Computed values

W7MnSe15Br (space group Cm, #8) | HSE06 | calculated band gap: 0.27 eV
TmCu3I3Cl3 (space group P31m) | r2SCAN | bulk modulus: 16 GPa
irarsite (IrAsS) (space group P213, #198) | r2SCAN+rVV10 | net moment: 0.00 μB per atom
inverse spinel Ga2NiO4 (space group P4122, #91) | r2SCANh | largest atomic moment: 1.68 μB | magnetisation: 0.00 T | lead of parallel spins over the best other order: -3 meV per magnetic atom
(112)-oriented AuCuTi2Si2 surface (space group P-4m2, #115) | r2SCAN | surface energy: 1.63 J/m²
RuNaRb3Br6 (space group R-3c, #167) | r2SCAN+rVV10 | shear modulus: 13 GPa | Young's modulus: 31 GPa
NaSr7Cu4As7O32S (space group Pm, #6) | r2SCAN+U | net moment: 0.00 μB per atom
Ni2Si (space group P-62m, #189) | r2SCAN | spin polarisation of the current, negative for the minority spin: 0.00 % | lowest plasma frequency of any direction: 3.57 eV | highest plasma frequency of any direction: 4.80 eV | resistivity times mean free path: 14.8 10⁻¹⁶ Ω m² | resistivity times mean free path, along the best axis: 9.5 10⁻¹⁶ Ω m² | resistivity times mean free path, along the worst axis: 20.4 10⁻¹⁶ Ω m²